DFT results

[HISS] monoclinic HfO2 [P2_1/c, #14], Cu_Hf defect, net spin 2 μB at charge -1 and 1 μB at charge -2, in a metastable form at charge -2 (remark: the spin is unsure): ΔQ (-1/-2) = 2.17 amu^½ Å, maximum displacement of any atom between the q = -1 and q = -2 geometries = 0.17 Å